Calculated properties

Cu8GaGe2 (space group Immm) / GGA-PBEsol / enthalpy of formation: 0.0 eV/atom